Simulation summary

orthorhombic ordered Ba0.5Sr0.5PtGa2 (Amm2, no. 38) was studied in r2SCAN meta-GGA, where its Ba 5p orbital occupancy per atom equals 5.9, its occupied Ba 5p band centre relative to E_F equals -13.74 eV, its Pt 5d orbital occupancy per atom equals 9.0, its occupied Pt 5d band centre relative to E_F equals -3.65 eV, its Ga 4s orbital occupancy per atom equals 1.3 and its occupied Ga 4s band centre relative to E_F equals -6.28 eV.
monoclinic TlRbGe2F6 (C2/c, no. 15) was studied in r2SCAN meta-GGA, where its Rb 4p orbital occupancy per atom equals 6.0, its VBM-referenced center of mass of the occupied Rb 4p partial DOS equals -9.15 eV, its Tl 6s orbital occupancy per atom equals 1.9, its VBM-referenced center of mass of the occupied Tl 6s partial DOS equals -2.89 eV, its Tl 6p orbital occupancy per atom equals 0.5 and its VBM-referenced center of mass of the occupied Tl 6p partial DOS equals -2.92 eV.
Y3Se4 (C2/m) was studied in r2SCAN+rVV10, where its Y 4d orbital occupancy per atom equals 1.9, its Se 4p orbital occupancy per atom equals 4.7 and its occupied Se 4p band centre relative to E_F equals -4.19 eV.
Within r2SCAN meta-GGA, cubic RhFeMnSi (F-43m, no. 216) is found to have a Si 3p orbital occupancy per atom of 3.0 and an occupied Si 3p band centre relative to E_F of -4.71 eV.
trigonal Al2GaAg4 (P3m1, no. 156) was studied in r2SCAN meta-GGA, where its Al 3p orbital occupancy per atom equals 2.4 and its occupied Al 3p band centre relative to E_F equals -4.11 eV.
Within r2SCAN+rVV10, Tl3CeCl7 (Cm) is found to have a Cl 3p orbital occupancy per atom of 5.3 and a VBM-referenced center of mass of the occupied Cl 3p partial DOS of -1.80 eV.
TaAs (P-6m2) was studied in r2SCAN meta-GGA, where its Ta 5d orbital occupancy per atom equals 4.1, its occupied Ta 5d band centre relative to E_F equals -2.82 eV, its As 4s orbital occupancy per atom equals 1.5, its occupied As 4s band centre relative to E_F equals -11.99 eV, its As 4p orbital occupancy per atom equals 3.6 and its occupied As 4p band centre relative to E_F equals -4.12 eV.
Within r2SCAN meta-GGA, orthorhombic ReBiO4 (Cmcm, no. 63) is found to have a Bi 6s orbital occupancy per atom of 1.8, an occupied Bi 6s band centre relative to E_F of -10.64 eV, a Bi 6p orbital occupancy per atom of 1.3, an occupied Bi 6p band centre relative to E_F of -5.93 eV, a Re 5d orbital occupancy per atom of 4.4 and an occupied Re 5d band centre relative to E_F of -5.36 eV.
Within r2SCAN meta-GGA, hexagonal Zn2Ir3Y (P6/mmm, no. 191) is found to have an Y 4d orbital occupancy per atom of 2.1, an occupied Y 4d band centre relative to E_F of -2.89 eV, an Ir 5d orbital occupancy per atom of 8.2, an occupied Ir 5d band centre relative to E_F of -2.66 eV, a Zn 3d orbital occupancy per atom of 9.9 and an occupied Zn 3d band centre relative to E_F of -7.36 eV.
Within r2SCAN meta-GGA, hexagonal Al3IrCa3Si2 (P-62m, no. 189) is found to have an Ir 5d orbital occupancy per atom of 8.4, an occupied Ir 5d band centre relative to E_F of -2.28 eV, an Al 3p orbital occupancy per atom of 2.4, an occupied Al 3p band centre relative to E_F of -3.12 eV, a Si 3p orbital occupancy per atom of 3.6 and an occupied Si 3p band centre relative to E_F of -1.95 eV.
Within r2SCAN meta-GGA, orthorhombic AgSr2Si3 (Fmmm, no. 69) is found to have an Ag 4d orbital occupancy per atom of 9.8, an occupied Ag 4d band centre relative to E_F of -5.62 eV, a Si 3p orbital occupancy per atom of 3.5 and an occupied Si 3p band centre relative to E_F of -2.89 eV.
orthorhombic Ga2Au2Ba3 (Immm, no. 71) was studied in r2SCAN meta-GGA, where its Ga 4p orbital occupancy per atom equals 2.8 and its occupied Ga 4p band centre relative to E_F equals -2.14 eV.
Rb3K2InCl6 (C2/m) was studied in r2SCAN+rVV10, where its In 5p orbital occupancy per atom equals 0.8, its Cl 3p orbital occupancy per atom equals 5.7 and its VBM-referenced center of mass of the occupied Cl 3p partial DOS equals -2.14 eV.
Within r2SCAN+rVV10, triclinic PaPbLi2Br8 (P-1, no. 2) is found to have a Br 4p orbital occupancy per atom of 5.4 and a VBM-referenced center of mass of the occupied Br 4p partial DOS of -3.27 eV.
monoclinic NbSrBa2O6 (C2/m, no. 12) was studied in r2SCAN meta-GGA, where its Ba 5p orbital occupancy per atom equals 5.9, its occupied Ba 5p band centre relative to E_F equals -10.59 eV, its Nb 4d orbital occupancy per atom equals 2.5, its occupied Nb 4d band centre relative to E_F equals -2.98 eV, its O 2p orbital occupancy per atom equals 5.1 and its occupied O 2p band centre relative to E_F equals -1.48 eV.
Within r2SCAN+rVV10, orthorhombic LaRbSiS4 (Pnma, no. 62) is found to have a S 3p orbital occupancy per atom of 4.8 and a VBM-referenced center of mass of the occupied S 3p partial DOS of -1.80 eV.